Simulation summary

| Crystal | Space group | Theory | Result |
|---|---|---|---|
| KAg5F6 | #12 | r²SCAN | hole effective mass along a direction 2° from [10−1] 1.1 m₀; hole effective mass along a direction 6° from [101] 11 m₀; hole effective mass along the b axis 19 m₀ |
| SrLaMgRuO6 | #7 | r²SCAN | hole effective mass at 22° from the normal to the bc plane 8.1 m₀; hole effective mass along the b axis 8.9 m₀; hole effective mass along a direction 3° from [10−1] 16 m₀ |
| SrPaNb2O8 | I-4 | r²SCAN | valence-band hole effective mass within the ab plane 43 m₀ |
| Zn(H2SO4)2(HSO4)2 | P21/c | r²SCAN+rVV10 | hole effective mass at 5° from the a axis 2.5 m₀; effective mass of holes at 5° to the ab-plane normal 22 m₀ |
| C8H8BrClO | P21/c | r²SCAN+rVV10 | hole effective mass along the b axis 13 m₀; effective mass of holes at 6° to the ab-plane normal 19 m₀; hole effective mass at 6° from the a axis 40 m₀ |
| Rb2K2HgBi2 | R-3m | r²SCAN+rVV10 | valence-band hole effective mass within the ab plane 1.8 m₀; hole eff. mass (c direction) 2.3 m₀ |
| BSeF | #160 | r²SCAN+rVV10 | valence-band hole effective mass within the ab plane 0.36 m₀; hole eff. mass (c direction) 32 m₀ |
| Zr2TiO6 | #136 | r²SCAN | valence-band hole effective mass within the ab plane 1.9 m₀; hole eff. mass (c direction) 2.2 m₀ |